DFT results

compound & case & method & remark & result \\
\hline
c-BN & defect pair of an O substitutional on N and a Si substitutional on B (O$_{N}$–Si$_{B}$), charge +1, spin 1/2, about Cs symmetry, nucleus: B with 4 N at 1.55 to 1.57 Å, 2.39 Å from the atom with the most spin, mean of 2 alike & r²SCAN on HSE06 geometries & this charge is never the stable one; the sign means little, as η is near 1 & boron-11 quadrupole coupling constant (QCC) -0.22 MHz \\
w-AlN & defect pair of a B substitutional on Al and a B substitutional on Al (B$_{Al}$–B$_{Al}$), charge +1, spin 1/2, about C1 symmetry, nucleus: B with 3 N at 1.52 Å, part of the defect, 2.84 Å from the atom with the most spin & HSE06 & - & boron-11 quadrupole coupling constant (QCC) 3.75 MHz; nuclear quadrupole coupling asymmetry η 0.01; spin density integrated over the atom's Voronoi cell 0.004 electrons; p-orbital spin population in the atom's PAW sphere -0.003 electrons \\
β-Si$_3$N$_4$ & defect pair of an Al substitutional on Si and a B substitutional on Si (Al$_{Si}$–B$_{Si}$), charge -1, spin 1/2, about Cs symmetry, nucleus: B with 4 N at 1.59 to 1.63 Å, part of the defect, 1.63 Å from the atom with the most spin & r²SCAN on HSE06 geometries & - & boron-11 quadrupole coupling constant (QCC) 0.31 MHz; spin density integrated over the atom's Voronoi cell -0.013 electrons \\